DFT results

MS1 gives RhCu2 [C2/m] an enthalpy of formation of 0.10 eV atom⁻¹.

optB86b-vdW gives Ga2AlAsTe3 [Cm] (remark: doubtful: it includes the strain energy of another functional's geometry) an enthalpy of formation of -0.32 eV atom⁻¹.

DFT-PBEsol predicts that ScTi2N [Cmmm] has an enthalpy of formation of -1.03 eV atom⁻¹.

WC gives Ta3MoN2 [P3m1] (remark: doubtful: it includes the strain energy of another functional's geometry) an enthalpy of formation of -0.75 eV atom⁻¹.

MACE-MPA-0 (machine-learned potential) gives Ag2CuSiTe4 [I-42m] an enthalpy of formation of -0.10 eV atom⁻¹.

RPA@PBEsol predicts that MoV [Pm-3m] (remark: doubtful: it includes the strain energy of another functional's geometry) has an enthalpy of formation of -0.10 eV atom⁻¹.

AM05 gives CoIn2 [P4/mmm] an enthalpy of formation of -0.02 eV atom⁻¹.

DFT (r2SCAN) predicts that RbLiZnF6 [P312] has an enthalpy of formation of -2.15 eV atom⁻¹.

revTPSS predicts that AlIn3Sn2S2 [C2] (remark: doubtful: it includes the strain energy of another functional's geometry) has an enthalpy of formation of -0.17 eV atom⁻¹.

RPA@r2SCAN predicts that Rb2SiH6 [Fm-3m] has an enthalpy of formation of -0.25 eV atom⁻¹.

RPA@r2SCAN gives Sc4InAl [P-6m2] an enthalpy of formation of -0.39 eV atom⁻¹.

rVV10 gives Ta2CrMn2Fe [C2/m] (remark: doubtful: it includes the strain energy of another functional's geometry) an enthalpy of formation of -0.21 eV atom⁻¹.